At the r²SCAN on r²SCAN+rVV10 geometries level, one HF molecule in amorphous Si-O-C network in which 9% of the atoms are C and none are H (model stoichiometry Si<sub>42</sub>C<sub>10</sub>O<sub>64</sub>) (at one cell's lowest site, centred 2.59 Å from the nearest atom of the undisturbed glass, closest contact H to O 1.68 Å) (remark: not checked against measurements; the glass is a bond-switching model; for the intact gas, which may also react with the glass) shows a solution energy (from the free gas, negative if bound) of -0.41 eV.
According to optB86b-vdW on r²SCAN geometries, a substitutional aluminum dopant in Os [#194] (remark: not checked against measurements) has a solution energy (against bulk Al) of -0.06 eV.